Simulation summary

## amorphous InGaZnO$_4$, O atom (bonded to 1 Ga and 3 Zn; 2.48 Å from the defect) at an O vacancy holding two H (charge 0; as two H on metals; the missing O was bonded to 3 In and 1 Ga; nearest metals Ga at 1.7 Å, In at 2.1 Å, In at 2.3 Å, In at 2.6 Å and Zn at 3.4 Å)
HSE06 on r2SCAN geometries results
remark: such values missed their lab check; a learned potential made the glass
nuclear quadrupole coupling constant C_Q of ¹⁷O: -3.88 MHz

## SiHCl3 adsorbed on Si(111), with one CH3 on each top Si atom, coverage 0.87 per nm², intact
ωB97M-V//r2SCAN+rVV10 results
remark: not checked against measurements
E$_{ads}$ (negative for stable adsorption): -0.35 eV

## amorphous oxide of Ga and Zn in the atomic ratio 1:1, Zn atom (neighbours O at 1.88, 1.94 and 1.94 Å; nearest metal Ga at 2.80 Å; 2.35 Å from the defect) at an O vacancy holding one H (charge 0; as H on metal; the missing O was bonded to 1 Ga and 3 Zn; nearest metals Zn at 1.7 Å, Zn at 2.0 Å, Ga at 2.2 Å, Zn at 2.3 Å and Ga at 3.3 Å)
HSE06 on r2SCAN geometries results
remark: a learned potential made the glass; this form is never the stable one in HSE06
site-projected s spin magnetisation (PAW sphere): 0.011 electrons
p contribution to the atom's net spin in its projector augmented-wave (PAW) sphere: 0.021 electrons
local d spin magnetization in the PAW sphere: 0.020 electrons

## H–I bond cleavage in adsorbed HI, leaving H* and I*, on tetragonal WSi$_2$(112) with Si termination
rev-vdW-DF2 results
remark: not checked against measurements
reaction energy relative to isolated adsorbed species, without coadsorbate interactions: -1.86 eV

## SiH(NMe2)3 adsorbed on dried amorphous SiO2, with strained, exposed Si and 1.4 free OH per nm², molecular adsorbate, areal density 0.69 nm⁻²
r2SCAN+rVV10 results
remark: one small patch, and a learned potential made the glass; the surface is metastable, as it has a lower form; at best metastable, as a reacted form is lower in r2SCAN+rVV10
net charge of the adsorbed species by Bader partitioning: 0.10 e
adsorbate-induced shift of the vacuum level: -1.28 eV

## one rhodium atom on an unsupported, defect-free monolayer of 1T-PtSe$_2$, at the global energy minimum
r2SCAN+rVV10 results
d$_⊥$ from the sheet mid-plane: 0.46 Å
Bader charge on the Rh atom: 0.33 e
atomic moment of rhodium by Hirshfeld analysis: 0.05 μB
total magnetization: 1 μB
closest Rh–Se distance: 2.35 Å
closest Rh–Pt distance: 2.54 Å

## 6-cation-layer free-standing (10-10) slab of hexagonal wurtzite AlN (P63mc), after in-plane lattice relaxation, areas referred to the as-cut slab, bare surfaces
r2SCAN on r2SCAN+rVV10 geometries results
remark: not checked against measurements
surface energy per unit area (mean of both faces): 2.43 J m⁻²
total energy minus that of bulk wurtzite (B4, P63mc): 389.7 meV per cation
absolute electrostatic potential energy difference between the vacuum regions on either side of the slab: 0.00 eV

## m-HfO$_2$, (F$_{\mathrm{O}}$ + Si$_{\mathrm{Hf}}$) complex, charge -1, on the O site with 4 Hf at 2.14 to 2.25 Å, atom: Si with 3 O at 1.75 to 1.81 Å, part of the defect
PBEsol ΔSCF on r2SCAN geometries results
remark: such values missed their lab check; the frozen core may make Si's shifts 10 to 20% too large
Si 2p binding energy minus that of silicon substituting for hafnium in charge state 0: -2.82 eV

## uncovered Ru(0001) surface, reaction MoO2Cl2 → MoO2Cl* + Cl* (dissociative adsorption), surface supercell of 1.01 nm²
RPBE//r2SCAN+rVV10 results
remark: not checked against measurements
ΔE$_{ads}$ before reaction (negative if bound): -1.13 eV
reaction energy with the separated reactants as the zero of energy, to the product: -1.39 eV
ΔE$_{rxn}$ from the separated reactants to the product, at the most favourable site found: -1.95 eV

## Cl-covered Ge(110), neutral B atom on Ge's site, surface supercell of 1.36 nm²
r2SCAN+rVV10 results
remark: this method missed its lab check; includes the strain of a crowded layer
E(top layer) − E(layer 6): -0.50 eV
segregation energy, 6th atomic layer → 2nd atomic layer (negative = favourable): -0.26 eV
E$_{seg}$ (layer 6 → layer 3), negative if favorable: -0.09 eV
fourth-layer segregation energy, referenced to the sixth layer, negative if favourable: -0.05 eV
segregation energy from the sixth atomic layer to the top atomic layer, with that site's Cl gone to the gas as ½ Cl2 (negative if favourable): 1.30 eV

## a free-standing (001) film of 7 cation layers cut from θ (C2/m) Al2O3, indexed on a 11.8 × 2.9 × 5.6 Å cell, bare
r2SCAN+rVV10 results
remark: not checked against measurements
cation sublattice layer spacing L1–L2 (L1 at the face with the higher vacuum level E$_{vac}$): 2.633 Å
cation sublattice layer spacing L2–L3 (L1 at the face with the higher vacuum level E$_{vac}$): 2.891 Å
cation sublattice layer spacing L3–L4 (L1 at the face with the higher vacuum level E$_{vac}$): 2.600 Å
cation sublattice layer spacing L4–L5 (L1 at the face with the higher vacuum level E$_{vac}$): 2.834 Å
cation sublattice layer spacing L5–L6 (L1 at the face with the higher vacuum level E$_{vac}$): 2.576 Å
cation sublattice layer spacing L6–L7 (L1 at the face with the higher vacuum level E$_{vac}$): 2.836 Å

## wurtzite-type GaN with indium substituted on 8.33% of the cation sites, (0001) monodomain film, in-plane biaxial strain -3%, a single quasi-random Ga$_{44}$In$_4$N$_{48}$ configuration
PBEsol results
remark: the same calculation in r2SCAN+rVV10 missed its lab check
effective piezoelectric coefficient d$_{33}$,f of a clamped film along the film normal: 1.13 pm/V

## Mo(110) with an adatom, reaction Mo(hfac)2* → Mo(hfac)2(g) at the added Mo atom (originally bonded to 4 Mo), cell area 1.75 nm²
r2SCAN+rVV10 results
remark: not checked against measurements; a state may be metastable; another spin state is close in energy
energy required for desorption of the etch product: 8.53 eV

## AlRu (Pm-3m, #221), [110] tensile deformation with full transverse and shear relaxation
r2SCAN results
remark: run without spin, though a magnetic state lies lower at the highest stress; past the first instability in r2SCAN
deformation energy ΔE at 17.5% strain in tension: 283.6 meV per atom
deformation energy ΔE at 20% strain in tension: 353.7 meV per atom
deformation energy ΔE at 22.5% strain in tension: 426.6 meV per atom
deformation energy ΔE at 25% strain in tension: 500.9 meV per atom
deformation energy ΔE at 27.5% strain in tension: 575.4 meV per atom
deformation energy ΔE at 30% strain in tension: 649.3 meV per atom

## beta-Si3N4 (P63/m), Hf on Si's site, net spin 1 μB at charge -1 and 0 μB at charge -2
DD-r2SCAN results
remark: such values missed their lab check
vertical photoionization energy for electron emission from charge state -2: 2.90 eV
classical (Franck-Condon) emission energy for radiative hole capture at charge -2: 4.06 eV

## ordered Sc$_{0.125}$Al$_{0.875}$N (Cm, #8), point defect In$_{\mathrm{Al}}$, ordered-alloy cell, site 2a, N coordination number 4, mean interatomic distance to these N atoms 1.91 Å
DD-RSH-CAM results
remark: a charge may not be stable
(0/-1) CTL above the VBM: 5.71 eV
(0/-1) CTL below the CBM: 0.30 eV
(-1/-2) CTL above the VBM: 5.79 eV
(-1/-2) CTL below the CBM: 0.22 eV

## tetragonal (P42/nmc) ZrO2 with Ce on 6.25% of the cation sites, clamped to the polar phase's (111) plane at +2% biaxial strain, in its own lowest orientation, one quasi-random Zr30Ce2O64 cell
PBEsol results
remark: the same calculation in r2SCAN+rVV10 missed its lab check; the tetragonal cell is distorted, and is tetragonal only on average; linear only in small fields
mean static relative permittivity at constant strain: 54.0
static relative permittivity perpendicular to the film plane, strain held fixed, 4-fold axis inclined about 55° to the normal: 40.2
lowest principal static dielectric constant at constant strain: 22.0
ε$_2$^S (static, ε$_1$^S ≤ ε$_2$^S ≤ ε$_3$^S, principal values): 47.3
largest principal static ε$_r$ at constant strain: 92.7

## wurtzite Al0.67Sc0.33N with C on 2.08% of the anion sites and O on 2.08% of the anion sites, stress-free, one quasi-random Al32Sc16CN46O cell
r2SCAN+rVV10 results
cell volume normalized per cation site: 23.03 Å^3
c/a: 1.524
mean dimensionless internal parameter, u: 0.3970

## decomposition CH$_3$Cl* → CH$_3$* + Cl* over Si-terminated PtSi(011), indexed with b < a < c
harmonic transition-state theory on rev-vdW-DF2 results
remark: this method missed its lab check on barriers
log10(k$_f$/s⁻¹) at 200 °C: 7.6
log10(k$_f$/s⁻¹) at 300 °C: 8.4
log10(k$_f$/s⁻¹) at 400 °C: 9.1
log10 of the reverse rate coefficient in s⁻¹ per surface site at 300 °C, for unit coverages of the reacting species: -13.7
log10 γ at 300 °C, γ = reaction probability per gas-surface collision: -3.6

## a regular Hf-O bond near the interface of amorphous HfO2 on amorphous InGaZn4O7, 1.7 Å into the amorphous HfO2 from interface 2, total charge 0, reaction: among the atoms of Hf-O + HF, a step that breaks In-F, Zn-F, Hf-O, Hf-O and O-H and forms Zn-O, O-H, Hf-F and Hf-F
r2SCAN + transition-state theory with a kT/h prefactor results
remark: one path at one site in one model; a more direct path may be much lower; may include a change elsewhere in the stack; not checked against measurements
decadic logarithm of the forward rate constant in 1/s, corrected for zero-point energy, at 125 °C: -11.3
decadic logarithm of the forward rate constant in 1/s, corrected for zero-point energy, at 400 °C: -1.2
log10 of the reverse-reaction rate per second with zero-point vibrational energy correction, 125 °C: 1.0
log10 of the reverse-reaction rate per second with zero-point vibrational energy correction, 400 °C: 6.1

## AlCTi$_2$ (P6$_3$/mmc, #194), point defect O$_{\mathrm{i}}$, in 1 bar H$_2$O + 1 bar H$_2$, provided no compound precipitates
r2SCAN+rVV10 on rescaled r2SCAN geometries results
remark: not checked against measurements; beyond the dilute limit, so only a formal value
log10 of the oxygen solubility (atoms per host atom) at 100 °C: 22.6
log10 of the oxygen solubility (atoms per host atom) at 400 °C: 11.4
log10 of the oxygen solubility (atoms per host atom) at 800 °C: 6.3